In the lab, HfS2 (hexagonal, P-3m1) shows a density of 6.03 g/cm³ (theoretical density). With r2SCAN meta-GGA, we obtain for hafnium disulphide [R-3m] a density of 5.15 g/cm³, an energy above competing phases of 10 meV/atom and a cohesive energy of 5.88 eV/atom.